{"compound": "Ta₂N", "space_group": "P-31m", "system": "germanium replacing tantalum, site fraction 1/18", "method": "r2SCAN", "substitution energy [eV]": 3.3}
{"compound": "Ta3Sn", "space_group": "Pm-3n", "system": "Hf substituting for Ta, 1 in 24", "method": "r2SCAN", "substitution energy [eV]": 0.1}
{"compound": "Ba₂PtSi", "space_group": "Amm2", "system": "strontium replacing barium (next to 6 Ba, 3 Pt and 4 Si), site fraction 1/16", "method": "r2SCAN", "substitution energy [eV]": 0.0}
{"compound": "Zr5Ga3", "space_group": "P63/mcm", "system": "Ti substituting for Zr (8-fold site), 1 in 20", "method": "r2SCAN", "substitution energy [eV]": 0.1}
{"compound": "MnFe₂Al", "space_group": "I4/mmm", "system": "bismuth replacing manganese, site fraction 1/8", "method": "PET-OMat-S (machine-learned potential)", "substitution energy [eV]": 2.7}
{"compound": "As₂SSe₂", "space_group": "C2/m", "system": "cadmium replacing arsenic (6-fold site), site fraction 1/12", "method": "mBEEF", "remark": "doubtful: it includes the strain energy of another functional's geometry", "substitution energy [eV]": -0.3}
{"compound": "Nb₄VN₅", "space_group": "P-6m2", "system": "oxygen replacing nitrogen (site 2 of 3), site fraction 1/20", "method": "r²SCAN+D3(BJ)", "substitution energy [eV]": -1.2}
{"compound": "beta-MoGe₂", "system": "niobium replacing germanium, site fraction 1/18", "method": "MACE-MPA-0 (machine-learned potential)", "substitution energy [eV]": 0.4}
{"compound": "Ca8Bi5S", "space_group": "I-4", "system": "Pb substituting for Bi (site 1 of 2), 1 in 10", "method": "PBEsol", "substitution energy [eV]": 1.1}
{"compound": "Ba3SiO5", "space_group": "P-43m", "system": "Sb substituting for Si, 1 in 4", "method": "r²SCAN+D4", "substitution energy [eV]": 7.1}
{"compound": "Hf₂TaSSe₅", "system": "niobium replacing tantalum in a sheet, site fraction 1/5", "method": "r2SCAN", "remark": "doubtful: the cells may differ in a second way, such as a distortion that only some of them made, so their differences needn't come from the stated change", "substitution energy [eV]": -0.3}
{"compound": "Ni₂GaSi", "space_group": "P4/mmm", "system": "palladium replacing nickel, site fraction 1/16", "method": "LDA", "remark": "doubtful: it includes the strain energy of another functional's geometry", "substitution energy [eV]": 0.3}
{"compound": "CaIrNiP₂", "space_group": "I-4m2", "system": "carbon replacing phosphorus, site fraction 1/10", "method": "PET-OMAD-S (machine-learned potential)", "substitution energy [eV]": 2.3}
{"compound": "stibnite Sb2S3", "space_group": "Pnma", "system": "Hf substituting for Sb (3-fold site), 1 in 16", "method": "rVV10", "remark": "doubtful", "substitution energy [eV]": -2.6}
{"compound": "In₂GaAl₃P₆", "space_group": "P3m1", "system": "silicon replacing indium (site 1 of 2), site fraction 1/6", "method": "r2SCAN", "substitution energy [eV]": 1.1}
{"compound": "Y₅Ni₂Te", "space_group": "Fmmm", "system": "bromine replacing tellurium, site fraction 1/4", "method": "vdW-DF-cx", "remark": "doubtful: it includes the strain energy of another functional's geometry", "substitution energy [eV]": 0.3}
{"compound": "chalcopyrite AgInTe₂", "system": "bromine replacing tellurium, site fraction 1/16", "method": "LDA", "remark": "doubtful: it includes the strain energy of another functional's geometry", "substitution energy [eV]": -0.2}
{"compound": "BiTeO₃I", "space_group": "P2₁/c", "system": "lead replacing bismuth, site fraction 1/4", "method": "PBEsol", "remark": "doubtful: it includes the strain energy of another functional's geometry", "substitution energy [eV]": 1.2}
{"compound": "D019 WIr₃", "space_group": "P6₃/mmc", "system": "lutetium replacing tungsten, site fraction 1/6", "method": "optB86b-vdW", "remark": "doubtful: it includes the strain energy of another functional's geometry", "substitution energy [eV]": -1.2}
{"compound": "wolframite InTaO₄", "system": "scandium replacing indium, site fraction 1/4", "method": "SCAN", "remark": "doubtful: it includes the strain energy of another functional's geometry", "substitution energy [eV]": -5.2}
{"compound": "Ru₄NiAl₅", "space_group": "P4/mmm", "system": "copper replacing nickel, site fraction 1/4", "method": "PBEsol", "substitution energy [eV]": 0.7}
{"compound": "Pt2Al3", "space_group": "P-3m1", "system": "Ga substituting for Pt, 1 in 18", "method": "PBEsol", "remark": "doubtful", "substitution energy [eV]": 2.6}
{"compound": "Zn₃SSeTe", "space_group": "Imm2", "system": "iodine replacing selenium, site fraction 1/5", "method": "LDA", "remark": "doubtful: it includes the strain energy of another functional's geometry", "substitution energy [eV]": 1.6}
{"compound": "Al₂BP₂As", "space_group": "P3m1", "system": "antimony replacing arsenic (next to 4 Al), site fraction 1/8", "method": "r2SCAN", "substitution energy [eV]": 1.8}
{"compound": "Y2PtAl6Ge4", "space_group": "R-3m", "system": "Si substituting for Ge (7-fold site), 1 in 16", "method": "PBEsol", "substitution energy [eV]": 0.2}
{"compound": "IrPS3Se", "space_group": "P-1", "system": "Bi substituting for Se, 1 in 6", "method": "r²SCAN+D3(BJ)", "substitution energy [eV]": 1.6}
{"compound": "Rb2NaHgF6", "space_group": "Fm-3m", "system": "Cd substituting for Hg, 1 in 4", "method": "MACE-MPA-0 (machine-learned potential)", "substitution energy [eV]": -2.2}
{"compound": "TiMo2VS8", "space_group": "P3m1", "system": "Ta substituting for Mo (site 1 of 2), 1 in 6", "method": "LDA", "remark": "doubtful: it includes the strain energy of another functional's geometry", "substitution energy [eV]": -0.4}
{"compound": "AgGa₂Se₄", "space_group": "P-42m", "system": "gold replacing silver, site fraction 1/4", "method": "PBEsol", "substitution energy [eV]": 0.3}
{"compound": "ordered Ga₀.₇₅Al₀.₂₅P", "space_group": "I-42m", "system": "tin replacing phosphorus, site fraction 1/16", "method": "AM05", "remark": "doubtful: it includes the strain energy of another functional's geometry", "substitution energy [eV]": 2.2}
{"compound": "CoSn₂", "space_group": "I4/mcm", "system": "tantalum replacing tin, site fraction 1/16", "method": "r²SCAN+SOC", "substitution energy [eV]": 0.1}
{"compound": "Ta₂AlC MAX phase", "system": "mercury replacing aluminum, site fraction 1/8", "method": "PBEsol", "substitution energy [eV]": 0.9}